At the TPSS level, MgSc4Zr (P4/mmm) (remark: doubtful: it includes the strain energy of another functional's geometry) shows an enthalpy of formation of 0.01 eV atom⁻¹. According to DFT (LDA), CeSH (P63/mmc) (constrained to the CeSeH lattice) has a magnetization M of 0.33 μB per atom. At the DFT-r2SCAN level, NbInO2 (R-3m) (remark: without LO-TO splitting) shows an ω_max(Γ) of 490 1/cm. At the DFT-PBEsol level, Sc2Ru2Al (Immm) shows a frequency of the lowest Γ-point optical mode (negative values denote imaginary frequencies) of 116.7 1/cm. At the DFT-HSE06 level, TlInBi2O8 (C2/m) shows a mean atomic volume of 16.1 Å³ per atom. According to LDA+SOC, SiSSe (C2/m) (-1.5% biaxial strain in the (001) plane) has a calculated direct gap E_g,dir of 2.515 eV. At the AM05 level, Ta3W5 (Cmmm) shows a mean atomic volume of 16.1 Å³ per atom. At the DFT-r2SCAN level, RbMgBi (P4/nmm) shows a frequency of the lowest Γ-point optical mode (negative values denote imaginary frequencies) of 52.98 1/cm.